Simulation summary

## diffusion of the pair of substitutional W and a vacancy on Si sites along the (110) twin boundary in MnP-type NiSi
DFT-PBEsol results
remark: not checked against measurements; a path might leave an antisite behind; may depend on the cell's width
barrier height for diffusive migration along [001]: 1.59 eV
barrier height for diffusive migration along [1$\bar{1}$0]: 1.59 eV
lowest-direction migration energy relative to bulk: 0.21 eV
migration barrier in the easiest direction minus the bulk's, plus the segregation energy: -1.59 eV

## OsAl [#221], vacancy-mediated migration of Pd, substitutional on the Al site, paired with V_Al
RPBE on r2SCAN geometries results
remark: not checked against measurements; a lower, disordered structure isn't counted; an upper bound; activation energies built on it missed their lab check
3D migration barrier: 3.74 eV
highest transition-state energy among the impurity hops, referenced to the ground-state impurity–vacancy complex: 1.07 eV

## molybdenum disilicide [#139], complex of one Si atom on an Mo site and one Mo vacancy
DFT-r2SCAN results
remark: this method missed its lab check on diffusion in compounds; a lower path may exist
in-plane migration energy E$_{m}$ (⊥ c): 4.42 eV
activation energy for basal migration, measured from the lowest-lying metastable configuration on the path: 4.06 eV
migration energy along the c axis: 6.59 eV

## niobium metal [#229], vacancy-mediated migration of Sb, substitutional on the Nb site, paired with V_Nb
RPBE on r2SCAN geometries results
remark: not checked against measurements
3D migration barrier: 0.77 eV
highest transition-state energy among the impurity hops, referenced to the ground-state impurity–vacancy complex: 0.59 eV
impurity–vacancy binding energy (positive if attractive): 0.41 eV

## trinickel silicide [#221], vacancy-mediated migration of Pt, substitutional on the Ni site, paired with V_Ni
DFT-r2SCAN results
remark: not checked against measurements; an upper bound; activation energies built on it missed their lab check
3D migration barrier: 1.24 eV
highest transition-state energy among the impurity hops, referenced to the ground-state impurity–vacancy complex: 1.12 eV

## IrO2 [P42/mnm], Si migration by the interstitial mechanism
HSE06 on r2SCAN geometries results
remark: not checked against measurements; a hybrid on so coarse a k-mesh is unreliable in a metal
energy barrier for migration parallel to [001]: 1.01 eV

## tungsten disilicide [#139], vacancy-mediated migration of Bi, substitutional on the Si site, paired with V_Si
DFT-r2SCAN results
remark: not checked against measurements; activation energies built on it missed their lab check
migration energy in the (001) plane: 1.19 eV
upper-bound activation energy for migration in three dimensions: 2.19 eV
highest transition-state energy among the impurity hops, referenced to the ground-state impurity–vacancy complex: 0.59 eV

## TaB2 [P6/mmm], Mo migration by the vacancy mechanism, on Ta's site, paired with a vacancy of Ta
RPBE on r2SCAN geometries results
remark: not checked against measurements; activation energies built on it missed their lab check
migration energy in the (001) plane: 5.37 eV
upper-bound activation energy for migration in three dimensions: 7.74 eV
highest transition-state energy among the impurity hops, referenced to the ground-state impurity–vacancy complex: 4.68 eV